Calculated properties

crystal; space group; functional; lattice constant a [Å]; lattice constant c [Å]; density [g/cm³]; mean distance to the nearest neighbour [Å]
Ni2PCl; P3m1; GGA-PBEsol; 3.105; 7.051; 5.186; 2.147